* Ti<sub>7</sub>NbN<sub>8</sub> [#225]: DFT (r2SCAN) (remark: metallic, and in good metals electrons carry most of the heat) electronic thermal conductivity by Wiedemann Franz at 300 K 27 W/(m K), bulk over shear modulus 1.53, longitudinal sound speed 9.84 km/s, transverse sound speed 5.81 km/s, mean sound speed 6.44 km/s, Debye temperature 900 K, minimum lattice thermal conductivity 2.6 W/(m K)
* Ca<sub>4</sub>PtGa<sub>3</sub> [#25]: DFT (r2SCAN) (remark: metallic, and in good metals electrons carry most of the heat) electronic thermal conductivity by Wiedemann Franz at 300 K 16 W/(m K), bulk over shear modulus 1.96, longitudinal sound speed 3.98 km/s, transverse sound speed 2.19 km/s, mean sound speed 2.44 km/s, Debye temperature 248 K, minimum lattice thermal conductivity 0.54 W/(m K)
* ScZr2Al [I-4m2]: DFT (r2SCAN) (remark: metallic, and in good metals electrons carry most of the heat) electronic thermal conductivity by Wiedemann Franz at 300 K 9.7 W/(m K), bulk over shear modulus 1.77, longitudinal sound speed 5.54 km/s, transverse sound speed 3.14 km/s, mean sound speed 3.49 km/s, Debye temperature 376 K, minimum lattice thermal conductivity 0.86 W/(m K)
* TiGe [#62]: DFT (r2SCAN) (remark: metallic, and in good metals electrons carry most of the heat) electronic thermal conductivity by Wiedemann Franz at 300 K 24 W/(m K), bulk over shear modulus 1.75, longitudinal sound speed 6.19 km/s, transverse sound speed 3.53 km/s, mean sound speed 3.92 km/s, Debye temperature 464 K, minimum lattice thermal conductivity 1.2 W/(m K)